Task: estimate the r2SCAN+rVV10, against HSE06's band edges result for interstitial H in Li2Ca2MgSn2Te6 (R3m).
Answer: trap depth of the deepest defect level, relative to the nearest band edge 0.18 eV, donor ionization energy 0.92 eV, defect acceptor level above the valence band edge 0.18 eV and defect formation energy of interstitial hydrogen in the +1 charge state for EF at the top of the valence band 1.65 eV

Task: estimate the r2SCAN, against HSE06's band edges result for interstitial Ag in ZnSiN2 (I-42d).
Answer: trap depth of the deepest defect level, relative to the nearest band edge 0.97 eV

Q: What does r2SCAN, against HSE06's band edges give for Mg on Ga's site in Zn3Ga4Ge3N10 (P21)?
A: The trap depth of the deepest defect level, relative to the nearest band edge is 0.42 eV and the dopant acceptor ionization energy EA − EV is 0.42 eV.

Task: estimate the a hydrogen-like model (on r2SCAN+rVV10's band mass) result for O on the N site in SnIn2ZnN4 (Pc) (remark: a hydrogen-like estimate).
Answer: trap depth of the deepest defect level, relative to the nearest band edge 0.01 eV and dopant donor level below the CBM 0.01 eV

Task: estimate the a hydrogen-like model (on r2SCAN+rVV10's band mass) result for interstitial H in Hg4GeS6 (Cc) (remark: a hydrogen-like estimate).
Answer: trap depth of the deepest defect level, relative to the nearest band edge 0.00 eV and donor ionization energy 0.00 eV

Task: estimate the r2SCAN+rVV10, against HSE06's band edges result for interstitial H in InSeS (P2_1/c).
Answer: trap depth of the deepest defect level, relative to the nearest band edge 0.95 eV, donor ionization energy 1.17 eV, defect acceptor level above the valence band edge 0.95 eV and defect formation energy of interstitial hydrogen in the +1 charge state for EF at the top of the valence band -0.10 eV

Task: estimate the r2SCAN, against HSE06's band edges result for interstitial F in ZnInAlO4 (Cmcm).
Answer: trap depth of the deepest defect level, relative to the nearest band edge 1.47 eV and defect acceptor level above the valence band edge 1.47 eV

Task: estimate the r2SCAN+rVV10, against HSE06's band edges result for Sb on Te's site in Ag2CdSiTe3Se (Cm).
Answer: trap depth of the deepest defect level, relative to the nearest band edge 0.48 eV, defect acceptor level above the valence band edge 0.48 eV, classical energy barrier to non-radiative capture at the defect 0.54 eV and peak position of the acceptor luminescence band 0.53 eV